Computed values

4H-SiC, vanadium dopant on a silicon site paired with a hydrogen interstitial, 4H polytype, charge -1, spin 1/2, on the hexagonal site of Si, about Cs symmetry, nucleus: Si with 4 C at 1.84 to 1.89 Å, 3.13 Å from the atom with the most spin, mean of 2 alike
functional: DD-PBE0 on HSE06 geometries
remark: a mean over unlike nuclei or directions; the isotropic part lacks core polarization
Si-29 contact hyperfine constant: -20.0 MHz
²⁹Si anisotropic HFCC A_aniso (A∥ = A_iso + 2A_aniso): -1.31 MHz